HSE06 on r2SCAN+rVV10 geometries gives a free-standing (0001) film of 2 cation layers cut from wurtzite (P63mc) AlN (2×2 cell, with 3 × (F⁻ added on the positive face and H⁺ added on the negative face) per 33 Å² cell) (remark: not checked against measurements; sensitive to the arrangement of H; the k-mesh can miss a band edge) an ionization energy at the positive polar face of 7.67 eV, an electron affinity χ of the positively poled surface of 3.92 eV and an electron affinity of the negative polar surface of 0.72 eV.
one-shot HSE06 on r2SCAN+rVV10 orbitals and geometries gives a P-3m1 hexagonal La2O3 (0001) film, free-standing, 6 cation layers (indexed on a 3.9 × 3.9 × 6.1 Å cell, 2×2 cell, bare, doped with 1 Hf for La and 1 N for O per 53 Å² cell, dopants in the outermost cation layer) (remark: not checked against measurements; includes a lasting rearrangement of the host; the k-mesh can miss a band edge) an E_vac − E_VBM at the surface closest to the dopants of 5.15 eV, an ionization energy at the surface far from the dopants of 5.60 eV, an electron affinity (E_vac − EC), near-dopant face of 1.12 eV, an electron affinity χ on the far side of the film of 1.57 eV and a computed E_gap (counting any surface states) of 4.03 eV.
r2SCAN+rVV10 gives a freestanding (111)-oriented cubic fluorite CeO2 (Fm-3m) film 5 cation layers thick (adsorbate density 3 HCl/51 Å² on each face) (remark: the same calculation in HSE06 missed its lab check; sensitive to the arrangement of H; the k-mesh can miss a band edge) an ionization energy (IE) from the bulk VBM to the mean vacuum level of the two faces of 8.42 eV.
r2SCAN+rVV10 predicts that a (110) slab in vacuum with 4 cation layers cleaved from bulk α-PbO2-type TiO2 (space group Pbcn) (Miller indices referred to a 4.5 × 5.5 × 4.9 Å cell, 3 H2O adsorbed per 35 Å² surface cell on each side) (remark: the same calculation in HSE06 missed its lab check; some molecules are loosely bound and turn easily; sensitive to the arrangement of H; the k-mesh can miss a band edge) has an ionisation energy from the bulk band edge (face with the higher vacuum level) of 7.24 eV and an ionization energy (IE) from the bulk VBM to the lower of the two faces' vacuum levels of 6.84 eV.
one-shot HSE06 on r2SCAN+rVV10 orbitals and geometries predicts that a free-standing (-111) film of 6 cation layers cut from monoclinic (P21/c) ZrO2 (bare, doped with 2 Lu for Zr and 1 O vacancy per 44 Å² cell, dopants in the outermost cation layer) (remark: not checked against measurements; the k-mesh can miss a band edge; 4f levels left out) has an E_vac − E_VBM at the surface closest to the dopants of 6.81 eV, an ionization energy at the surface far from the dopants of 7.59 eV, an electron affinity (E_vac − EC), near-dopant face of 1.72 eV, an electron affinity χ on the far side of the film of 2.50 eV and a computed E_gap (counting any surface states) of 5.09 eV.
r2SCAN+rVV10 gives an unsupported 6-cation-layer (111) slab cleaved from ferroelectric o-HfO2 (Pca21) (polar axis c, with 1 × (OH⁻ added on the positive face and H⁺ added on the negative face), doped with 2 N for O and 1 O vacancy per 45 Å² cell, dopants in the outermost cation layer at the polarization's negative face) (remark: not checked against measurements; includes a lasting rearrangement of the host; sensitive to the arrangement of H; the k-mesh can miss a band edge) an ionization energy at the positive polar face of 6.31 eV, an IP on the negative side of the polarization of 6.08 eV, an electron affinity χ of the positively poled surface of 2.19 eV, an electron affinity of the negative polar surface of 1.97 eV and a computed E_gap (counting any surface states) of 4.12 eV.
r2SCAN+rVV10 predicts that an unsupported 10-cation-layer (111) slab cleaved from ferroelectric o-Hf0.5Zr0.5O2 (Pca21) (P ∥ c, alternating Hf/Zr planes, 4 H2O(ads) per face and 1 H⁺ moved (P+ face → P− face) per 45 Å²) (remark: not checked against measurements; some molecules are loosely bound and turn easily; sensitive to the arrangement of H; the k-mesh can miss a band edge) has an ionization energy at the positive polar face of 5.74 eV, an IP on the negative side of the polarization of 4.89 eV, an electron affinity χ of the positively poled surface of 1.54 eV, an electron affinity of the negative polar surface of 0.69 eV and a computed E_gap (counting any surface states) of 4.21 eV.
one-shot HSE06 on r2SCAN+rVV10 orbitals and geometries predicts that a β-Ga2O3(100) slab in vacuum (6 cation layers, bulk space group C2/m) (indexed on a 12.2 × 3.0 × 5.8 Å cell, 2×1 cell, bare, doped with 1 Mg for Ga and 1 interstitial H per 35 Å² cell, dopants in the second cation layer) (remark: not checked against measurements; the k-mesh can miss a band edge) has an E_vac − E_VBM at the surface closest to the dopants of 8.04 eV, an ionization energy at the surface far from the dopants of 7.94 eV, an electron affinity (E_vac − EC), near-dopant face of 4.19 eV, an electron affinity χ on the far side of the film of 4.08 eV and a computed E_gap (counting any surface states) of 3.86 eV.
one-shot HSE06 on r2SCAN+rVV10 orbitals and geometries gives a free-standing (101) slab of tetragonal (P42/nmc) ZrO2 with 6 cation layers (hkl in the 3.6 × 3.6 × 5.2 Å setting, 1×2 supercell, unpassivated, 2 Al-substituted Zr sites and 1 O vacancy per 91 Å² cell, dopants in the first cation layer from the surface) (remark: not checked against measurements; the k-mesh can miss a band edge) an E_vac − E_VBM at the surface closest to the dopants of 8.03 eV, an ionization energy at the surface far from the dopants of 7.96 eV, an electron affinity (E_vac − EC), near-dopant face of 2.43 eV, an electron affinity χ on the far side of the film of 2.36 eV and a computed E_gap (counting any surface states) of 5.60 eV.
one-shot HSE06 on r2SCAN+rVV10 orbitals and geometries predicts that an isolated slab of 6 cation layers cleaved from bulk rutile TiO2 (P42/mnm) along the (110) plane (2 × 1 lateral supercell, no passivation, In_Ti ×2 and V_O ×1 per 38 Å² cell, dopants in the outermost cation plane) (remark: not checked against measurements; the k-mesh can miss a band edge) has an E_vac − E_VBM at the surface closest to the dopants of 7.87 eV and an ionization energy at the surface far from the dopants of 8.34 eV.
r2SCAN+rVV10 gives a free-standing (001) film of 6 cation layers cut from polar orthorhombic (Pca21) Hf0.5Zr0.5O2 (polar axis c, Hf and Zr in alternate planes, 1×2 cell, with 2 × (OH⁻ added on the positive face and H⁺ added on the negative face), doped with 1 Be for Hf and 1 O vacancy per 53 Å² cell, dopants in the outermost cation layer at the polarization's negative face) (remark: not checked against measurements; includes a lasting rearrangement of the host; sensitive to the arrangement of H; the k-mesh can miss a band edge) an ionization energy at the positive polar face of 6.78 eV, an IP on the negative side of the polarization of 6.12 eV, an electron affinity χ of the positively poled surface of 2.64 eV, an electron affinity of the negative polar surface of 1.98 eV and a computed E_gap (counting any surface states) of 4.14 eV.
r2SCAN+rVV10 gives a free-standing (0001) film of 6 cation layers cut from hexagonal (P-3m1) La2O3 (indexed on a 3.9 × 3.9 × 6.1 Å cell, 2×2 cell, bare, doped with 2 N for O and 1 O vacancy per 53 Å² cell, dopants in the second cation layer) (remark: not checked against measurements; the k-mesh can miss a band edge) an E_vac − E_VBM at the surface closest to the dopants of 3.91 eV, an ionization energy at the surface far from the dopants of 4.38 eV, an electron affinity (E_vac − EC), near-dopant face of 1.95 eV, an electron affinity χ on the far side of the film of 2.43 eV and a computed E_gap (counting any surface states) of 1.95 eV.
r2SCAN+rVV10 predicts that an unsupported 8-cation-layer (011) slab cleaved from ferroelectric o-ZrO2 (Pca21) (polar direction c, strained -3% along both in-plane directions, no surface passivation) (remark: not checked against measurements; it may have no barrier to the lower form; only metastable; the k-mesh can miss a band edge) has an ionization energy at the positive polar face of 5.07 eV, an IP on the negative side of the polarization of 6.35 eV, an electron affinity χ of the positively poled surface of 3.22 eV, an electron affinity of the negative polar surface of 4.50 eV and a computed E_gap (counting any surface states) of 1.86 eV.
r2SCAN+rVV10 predicts that an unsupported 6-cation-layer (100) slab cleaved from ferroelectric o-ZrO2 (Pca21) (polar axis along c, 1×2 supercell, clean surfaces, 2 Sc substituting for Zr in the second cation layer, 1 O vacancy, both per 51 Å² supercell) (remark: not checked against measurements; includes a move of the O vacancy to the surface; the k-mesh can miss a band edge) has an E_vac − E_VBM at the surface closest to the dopants of 7.68 eV, an ionization energy at the surface far from the dopants of 7.58 eV, an electron affinity (E_vac − EC), near-dopant face of 3.67 eV, an electron affinity χ on the far side of the film of 3.57 eV and a computed E_gap (counting any surface states) of 4.01 eV.
r2SCAN+rVV10 gives anatase TiO2 (101) (bulk I41/amd, free-standing slab, 6 cation layers) (2×1 cell, bare faces, 1 aluminum in place of titanium and 1 fluorine in place of oxygen per 39 Å² cell, dopants in the second cation layer) (remark: not checked against measurements; the k-mesh can miss a band edge) an E_vac − E_VBM at the surface closest to the dopants of 7.74 eV, an ionization energy at the surface far from the dopants of 7.68 eV, an electron affinity (E_vac − EC), near-dopant face of 5.10 eV, an electron affinity χ on the far side of the film of 5.04 eV and a computed E_gap (counting any surface states) of 2.64 eV.
one-shot HSE06 on r2SCAN+rVV10 orbitals and geometries predicts that a free-standing rock-salt (Fm-3m) MgO(100) slab with 8 cation layers ((2×2) surface cell of 35 Å², 4 HF adsorbed per side) (remark: not checked against measurements; sensitive to the arrangement of H; the k-mesh can miss a band edge) has an E_vac − E_VBM averaged over both surfaces of 6.30 eV, a mean electron affinity of the two faces of 1.06 eV and a computed E_gap (counting any surface states) of 5.25 eV.